orthorhombic AgTlPo (Pnma, no. 62)
functional: r²SCAN+rVV10
silver 4d occupation number per atom: 9.8
barycentre of the filled part of the Ag 4d band referenced to the valence band edge E_v: -4.35 eV
thallium 6s occupation number per atom: 1.9
barycentre of the filled part of the Tl 6s band referenced to the valence band edge E_v: -5.44 eV
thallium 6p occupation number per atom: 1.2
barycentre of the filled part of the Tl 6p band referenced to the valence band edge E_v: -3.53 eV

monoclinic C12H14B2F8N2 (P2_1/c, no. 14)
functional: r²SCAN+rVV10
nitrogen 2p occupation number per atom: 3.1
barycentre of the filled part of the N 2p band referenced to the valence band edge E_v: -5.90 eV
fluorine 2p occupation number per atom: 5.6
barycentre of the filled part of the F 2p band referenced to the valence band edge E_v: -3.03 eV

C16H14Cl2Mo2N6O5 (P-1)
functional: r²SCAN+rVV10
nitrogen 2p occupation number per atom: 3.4
barycentre of the filled part of the N 2p band referenced to the valence band edge E_v: -4.86 eV
hydrogen 1s occupation number per atom: 0.7
barycentre of the filled part of the H 1s band referenced to the valence band edge E_v: -6.10 eV
chlorine 3p occupation number per atom: 5.5
barycentre of the filled part of the Cl 3p band referenced to the valence band edge E_v: -1.66 eV

C12H7ClFN3 (P-1)
functional: r²SCAN+rVV10
chlorine 3p occupation number per atom: 5.0
barycentre of the filled part of the Cl 3p band referenced to the valence band edge E_v: -3.64 eV
fluorine 2p occupation number per atom: 5.3
barycentre of the filled part of the F 2p band referenced to the valence band edge E_v: -6.27 eV